FeRuSi2 [P4/mmm] by DFT (r2SCAN) -> volume-specific absorption cross-section σ_abs/V of a small sphere in H₂O (400–700 nm) 11 μm²/μm³, volume-specific absorption cross-section σ_abs/V of a small sphere in H₂O (700–1350 nm) 8.2 μm²/μm³
Y4ZrPd15 [P4/mmm] by DFT (r2SCAN) -> volume-specific absorption cross-section σ_abs/V of a small sphere in H₂O (400–700 nm) 7.9 μm²/μm³, volume-specific absorption cross-section σ_abs/V of a small sphere in H₂O (700–1350 nm) 4.2 μm²/μm³
Sc6Ga2Al [P-62m] by DFT (r2SCAN) -> volume-specific absorption cross-section σ_abs/V of a small sphere in H₂O (400–700 nm) 21 μm²/μm³, volume-specific absorption cross-section σ_abs/V of a small sphere in H₂O (700–1350 nm) 5.2 μm²/μm³
Zr2TaFe [P4mm] by DFT (r2SCAN) -> volume-specific absorption cross-section σ_abs/V of a small sphere in H₂O (400–700 nm) 13 μm²/μm³, volume-specific absorption cross-section σ_abs/V of a small sphere in H₂O (700–1350 nm) 3.5 μm²/μm³
Pt5AlGe [P4/mmm] by DFT (r2SCAN) -> volume-specific absorption cross-section σ_abs/V of a small sphere in H₂O (400–700 nm) 10 μm²/μm³, volume-specific absorption cross-section σ_abs/V of a small sphere in H₂O (700–1350 nm) 2.9 μm²/μm³
RhPt3Sn2 [Pmc2_1] by DFT (r2SCAN) -> volume-specific absorption cross-section σ_abs/V of a small sphere in H₂O (400–700 nm) 16 μm²/μm³, volume-specific absorption cross-section σ_abs/V of a small sphere in H₂O (700–1350 nm) 4.1 μm²/μm³
HfPd3 [Pm-3m] by DFT (r2SCAN) -> volume-specific absorption cross-section σ_abs/V of a small sphere in H₂O (400–700 nm) 5.7 μm²/μm³, volume-specific absorption cross-section σ_abs/V of a small sphere in H₂O (700–1350 nm) 1.4 μm²/μm³
La5Sb4S [Immm] by r²SCAN+rVV10 -> volume-specific absorption cross-section σ_abs/V of a small sphere in H₂O (400–700 nm) 12 μm²/μm³, volume-specific absorption cross-section σ_abs/V of a small sphere in H₂O (700–1350 nm) 3.7 μm²/μm³
PdPt7Ge2Bi2 [I4/mmm] by DFT (r2SCAN) -> volume-specific absorption cross-section σ_abs/V of a small sphere in H₂O (400–700 nm) 15 μm²/μm³, volume-specific absorption cross-section σ_abs/V of a small sphere in H₂O (700–1350 nm) 3.2 μm²/μm³
CaGaSi [P6_3/mmc] by DFT (r2SCAN) -> volume-specific absorption cross-section σ_abs/V of a small sphere in H₂O (400–700 nm) 12 μm²/μm³, volume-specific absorption cross-section σ_abs/V of a small sphere in H₂O (700–1350 nm) 9.3 μm²/μm³
Ti2Ta3B6 [Cmmm] by DFT (r2SCAN) -> volume-specific absorption cross-section σ_abs/V of a small sphere in H₂O (400–700 nm) 13 μm²/μm³, volume-specific absorption cross-section σ_abs/V of a small sphere in H₂O (700–1350 nm) 4.4 μm²/μm³
LaPd4Ge [Cmmm] by DFT (r2SCAN) -> volume-specific absorption cross-section σ_abs/V of a small sphere in H₂O (400–700 nm) 20 μm²/μm³, volume-specific absorption cross-section σ_abs/V of a small sphere in H₂O (700–1350 nm) 4.8 μm²/μm³